Computed values

Task: estimate the r2SCAN+SOC result for CGe₁₀Si in Cm, monoclinic (remark: doubtful: it includes the strain energy of another functional's geometry).
Answer: E_form 0.2 eV per atom

Q: What does PET-MAD-S 1.6 (machine-learned potential) give for C₁₃H₆S₁₂ in P1̄, triclinic (remark: doubtful: it includes the strain energy of another functional's geometry)?
A: The E_form is 0.2 eV per atom.